Calculated properties

| Formula | Space group | System | Functional | Phononic part of the thermal conductivity for heat flow along the crystallographic a axis [W/mK] | b-axis lattice thermal conductivity [W/mK] | κ_ph ∥ c [W/mK] |
|---|---|---|---|---|---|---|
| Bi2Te2S | P2_1/m | calculated at 300 K | r2SCAN+rVV10 | 1.1 | 0.81 | 0.39 |